L12 Cu$_3$Au
functional: r2SCAN-L
remark: doubtful
mean Fermi velocity: 8.516 10⁵ m/s

SrAg2S2 (I41/amd)
functional: vdW-DF-cx
mean electron effective mass: 0.41 electron masses

ZnMg5Se4Te2 (P3m1)
functional: mBJ
mean electron effective mass: 0.29 electron masses

Nb$_3$VC$_3$ (R3m)
functional: MACE-MPA-0 (machine-learned potential)
elastic constant C11: 455.6 GPa
elastic constant C12: 176.4 GPa
elastic constant C13: 173.3 GPa
elastic constant C33: 299.9 GPa
elastic constant C44: -1.46 GPa